Computed values

Crystal; Space group; Case; Functional; Remark; Result
WMoCuAl₅; #123; -; GGA-PBEsol; -; density of states within about 0.4 eV of the Fermi level 0.189 states/eV per atom
PtIn₅; #140; -; vdW-DF-C09; -; density of states within about 0.4 eV of the Fermi level 0.289 states/eV per atom
B1 CdSe; -; -; PBEsol+U; -; density of states within about 0.4 eV of the Fermi level 0.336 states/eV per atom
Sc₆Sb₅Se; #12; -; SOGGA; -; density of states within about 0.4 eV of the Fermi level 0.289 states/eV per atom
ZrTa₄Nb₃N₈; #156; -; AM05; doubtful; density of states within about 0.4 eV of the Fermi level 0.254 states/eV per atom
MgPtPd₂; #123; Au atom occupying a Pd lattice site (Au_Pd), 1 out of 16; HSE03; -; density of states within about 0.4 eV of the Fermi level 0.621 states/eV per atom
Fe₃Pt₄PdNi₄; #6; neutral Fe vacancy (V_Fe) (next to 5 Ni and 7 Pt), 24-atom simulation cell; GGA-PBEsol; -; "density of states within about 0.4 eV of the Fermi level 0.885 states/eV per atom; spin polarisation near the Fermi level -37.13 %; net spin moment of the cell 24.39 μB; largest spin moment on one atom 3.117 μB"
W2Mo5; I4/mmm; neutral W-on-Mo antisite (next to 8 Mo), 35-atom cell; HSE; -; density of states within about 0.4 eV of the Fermi level 0.426 states/eV per atom
CaIrPtSi₂; #67; Ru atom occupying an Ir lattice site (Ru_Ir), 1 out of 6; HISS; -; density of states within about 0.4 eV of the Fermi level 0.287 states/eV per atom
SrAg₉Zn₃; #2; neutral Ag vacancy (V_Ag) (14-fold site), 26-atom simulation cell; HSEsol; -; density of states within about 0.4 eV of the Fermi level 0.290 states/eV per atom
Fe₅Al₆; #12; -; GGA-PBEsol; -; "density of states within about 0.4 eV of the Fermi level 0.862 states/eV per atom; spin polarisation near the Fermi level -41.37 %; largest spin moment on one atom 1.807 μB"
MgCu₄Bi; #216; -; BEEF-vdW; -; density of states within about 0.4 eV of the Fermi level 0.325 states/eV per atom
Pd2In3; P-3m1; Ga substituting for In (11-fold site), 1 in 27; SG4; -; density of states within about 0.4 eV of the Fermi level 0.269 states/eV per atom
Sb₄Se₃; #166; Te atom occupying a Se lattice site (Te_Se) (site 3 of 3), 16.7% Te-doped; MVS; -; density of states within about 0.4 eV of the Fermi level 0.088 states/eV per atom
TaFe₄In; #216; -; HSE; -; "density of states within about 0.4 eV of the Fermi level 0.514 states/eV per atom; spin polarisation near the Fermi level -46.37 %; largest spin moment on one atom 2.954 μB"
Cu2HgGeSe2Te2; C2; -; r²SCAN; -; density of states within about 0.4 eV of the Fermi level 0.117 states/eV per atom
MgIrZn₂; #119; -; vdW-DF2; -; density of states within about 0.4 eV of the Fermi level 0.416 states/eV per atom
SrRhAl₄Si₂; #123; Hg atom occupying an Al lattice site (Hg_Al), 1 out of 16; r2SCAN+SOC; -; density of states within about 0.4 eV of the Fermi level 0.220 states/eV per atom
W2Mo; Cmmm; neutral W vacancy (next to 4 Mo and 4 W), 24-atom cell; r2SCAN+rVV10; -; density of states within about 0.4 eV of the Fermi level 0.556 states/eV per atom
ordered V₂Ge₀.₅Si₀.₅N; #187; neutral interstitial He atom (Heᵢ), 32-atom simulation cell; HISS; doubtful: the cells may be in different spin or electronic states, so their differences needn't come from the stated change; density of states within about 0.4 eV of the Fermi level 0.429 states/eV per atom
SrAuZn₂Ga; #107; -; HSE; -; density of states within about 0.4 eV of the Fermi level 0.399 states/eV per atom
ordered Y₂PTe₀.₂₅Se₀.₇₅; #44; -; r²SCAN; -; "density of states within about 0.4 eV of the Fermi level 0.365 states/eV per atom; energy of mixing from Y2PTe and Y2PSe in the P63/mmc structure 7.296 meV/atom"
ordered LaFeGe₀.₅Si₀.₅; #99; Sn atom occupying a Si lattice site (Sn_Si), 1 out of 4; HSE; -; density of states within about 0.4 eV of the Fermi level 0.630 states/eV per atom
Ba3Sr2Al5Sn; P-6m2; neutral Ba-on-Sr antisite, 33-atom cell; N12; -; density of states within about 0.4 eV of the Fermi level 0.527 states/eV per atom
ThCd₂; #191; In atom occupying a Cd lattice site (In_Cd), 4.17% In-doped; r²SCAN; -; density of states within about 0.4 eV of the Fermi level 0.699 states/eV per atom
4Hb-TaSe₂; #194; -; DFT-LDA; -; density of states within about 0.4 eV of the Fermi level 0.563 states/eV per atom
MnCo4Ge6; I-42m; -; r²SCAN; -; "density of states within about 0.4 eV of the Fermi level 0.359 states/eV per atom; spin polarisation near the Fermi level -13.34 %; largest spin moment on one atom 4.180 μB"
Ni₂Ge; #194; Ta atom occupying a Ge lattice site (Ta_Ge), 1 out of 12; r²SCAN; -; density of states within about 0.4 eV of the Fermi level 0.537 states/eV per atom
V₇Pt; #139; W atom occupying a vanadium lattice site (W_V) (next to 4 Pt and 10 V), 1 out of 28; r2SCAN+SOC; -; density of states within about 0.4 eV of the Fermi level 0.828 states/eV per atom
Ta2Ni2GeSi; Pmc21; -; optB88-vdW; -; density of states within about 0.4 eV of the Fermi level 0.564 states/eV per atom
MoAl₅; #167; Cu atom occupying a Mo lattice site (Cu_Mo), 1 out of 8; HSE; -; density of states within about 0.4 eV of the Fermi level 0.245 states/eV per atom
Cu₃P; #185; As atom occupying a P lattice site (As_P), 1 out of 6; optB88-vdW; -; density of states within about 0.4 eV of the Fermi level 0.163 states/eV per atom